Computed values

We ran DFT-LDA on Nb2PbSrO6 (Fm-3m, No. 225) (remark: doubtful: it includes the strain energy of another functional's geometry) and found that its energy of mixing from PbNbO3 and SrNbO3 in the Pm-3m structure is -0.021 meV/atom.